Calculated properties

Formula  Space group  System  Functional  Density of states within about 0.2 eV of the Fermi energy [states/eV per atom]
PtNi<sub>5</sub>Si<sub>3</sub>  #38  +1.2% biaxial strain in the (001) plane  DFT (PBE)  0.268